Compound	Functional	Remark	Reaction energy relative to isolated adsorbed species, without coadsorbate interactions [eV]
CH2C(CH)CH2O(ads) → CH2C(C)CH2O(ads) + H(ads) on the Ru(10-15) surface	optB88-vdW//rev-vdW-DF2	not checked against measurements	-0.73